Simulation summary

* C16 Zr$_{2}$Rh: r²SCAN formation energy from the elements -0.58 eV per atom
* silica (Ama2, #40): PBE formation energy from the elements -2.78 eV per atom; vs experiment: SiO2 (alpha, P3121): formation enthalpy = -910.94 kJ/mol (298 K)
* Fe$_{2}$TiGa (Fm$\bar{3}$m, #225): r²SCAN formation energy from the elements -0.19 eV per atom
* KU$_{2}$O$_{6}$ (P4/nmm, #129): r²SCAN formation energy from the elements -3.22 eV per atom
* BeMnN4Sr2 (Cmc21): r²SCAN formation energy from the elements -0.89 eV per atom
* Ta$_{2}$V$_{3}$Al$_{15}$ (I4/mmm, #139): PBE formation energy from the elements -0.29 eV per atom
* PbMgGe$_{2}$O$_{6}$ (P$\bar{3}$, #147): r²SCAN+rVV10 formation energy from the elements -2.04 eV per atom
* lithium fluoride (Fm$\bar{3}$m, #225): PBEsol formation energy from the elements -2.96 eV per atom; vs experiment: formation enthalpy = -612 kJ/mol (standard enthalpy)
* SrLaScO4 (Aem2), no spin: PBE formation energy from the elements -3.27 eV per atom
* lead selenide (C2/m, #12): PBE formation energy from the elements -0.47 eV per atom; vs experiment: PbSe (Fm-3m): formation enthalpy = -102.9 kJ/mol (298 K)
* Li3Mn2NbO6 (C2/m): r²SCAN+U formation energy from the elements -2.41 eV per atom
* Sc$_{2}$CoGa$_{8}$ (P4/mmm, #123): r²SCAN formation energy from the elements -0.47 eV per atom
* RbAcV2O6 (P4/mmm): r²SCAN+U formation energy from the elements -2.72 eV per atom
* V$_{8}$Ir (R$\bar{3}$, #148), spin-restricted: r²SCAN formation energy from the elements -0.28 eV per atom
* Mg$_{2}$ZnN$_{2}$ (C2/c, #15): HSE06 formation energy from the elements -0.47 eV per atom
* SrP$_{2}$O$_{3}$N$_{2}$ (Pmn2$_{1}$, #31): PBE formation energy from the elements -1.81 eV per atom
* CuCoO$_{3}$ (P1, #1): r²SCAN+U formation energy from the elements -0.91 eV per atom
* GeS$_{2}$Br$_{6}$F$_{6}$ (P$\bar{3}$, #147): r²SCAN+D4 formation energy from the elements -1.07 eV per atom
* PdSeS (P21): r²SCAN+rVV10 formation energy from the elements -0.32 eV per atom
* Ra$_{5}$SbSe$_{4}$ (C2/m, #12): r²SCAN formation energy from the elements -1.98 eV per atom
* Lu3Ga3Cr2O12 (Ia-3d): r²SCAN+U formation energy from the elements -2.94 eV per atom
* NaAuS2 (C2/m): HSE06 formation energy from the elements -0.53 eV per atom
* Ba2SnCl6 (P31m): r²SCAN+rVV10 formation energy from the elements -2.42 eV per atom
* LiMnSe$_{2}$ (I$\bar{4}$2d, #122): r²SCAN formation energy from the elements -0.91 eV per atom